DFT results

We ran HSE06 on r²SCAN geometries on an O atom (bonded to 2 In and 2 Ga; 2.75 Å from the defect) at an O vacancy (charge 0; the missing O was bonded to 1 In and 2 Ga; nearest metals Ga at 1.5 Å, Ga at 1.8 Å, In at 2.9 Å, In at 2.9 Å and Zn at 3.2 Å) in amorphous multicomponent oxide with In, Ga and Zn cations in a mole ratio of 1:2:1 (remark: such values missed their lab check; a learned potential made the glass) and found that its nuclear quadrupole coupling constant C_Q of ¹⁷O is -2.63 MHz. We ran r²SCAN ΔSCF on r²SCAN+rVV10 geometries on an O atom (in FeHO; bonded to H and Fe; accepting an H bond from O) of the adsorbed product of the step O-Fe(C5H5)* + H2O → O-Fe(OH)* + CpH (earlier: FeCp2 binds at O-H and loses Cp as CpH) on (101) surface of α-cristobalite SiO2 with a single-silanol density of 4.9 nm⁻² (coverage 0.61 per nm²) (remark: its lab check passed, but had no case like this; the product may have lower forms) and found that its binding energy Eb of the oxygen 1s level with respect to the vacuum level of the surface without adsorbates (calibrated to one measured line) is 537.11 eV, its XPS chemical shift of O 1s from the substrate component is -0.86 eV, its initial-state contribution to the substrate-referenced oxygen 1s binding-energy shift is -0.87 eV and its O 1s XPS shift due to final-state effects, measured from the substrate's own peak is 0.01 eV.